Calculated properties

r2SCAN+U shifted to the HSE06 gap run on AlFeKMg2O12Si3 [P1] finished: refractive index in the long-wavelength limit = 1.73, high-frequency dielectric constant ε∞ = 3.00, real refractive index (589 nm) = 1.79, birefringence in the long-wavelength limit = 0.236, double refraction for 589 nm light = 0.314, Abbe number = 14
r2SCAN shifted to the HSE06 gap + SOC run on BiPS4 [Ibca] finished: refractive index in the long-wavelength limit = 2.84, high-frequency dielectric constant ε∞ = 8.08, real refractive index (589 nm) = 3.44, birefringence in the long-wavelength limit = 0.061, double refraction for 589 nm light = 0.203, direct absorption edge (α = 1 μm⁻¹) = 1.99 eV